Simulation summary

## BaGa₂GeS₆ [P3], neutral S vacancy defect (Vac_S), sulfur-rich environment
r2SCAN meta-GGA results
formation energy: 1.6 eV